Computed values

| compound | space group | method | result |
|---|---|---|---|
| W3RuNi2O12 | Cmm2 | DFT-r2SCAN | magnetic moment 0.00 μB per atom |
| Cd5S5HCl | Pmn21 | DD-RSH-CAM | theoretical band gap by DD-RSH-CAM 3.10 eV |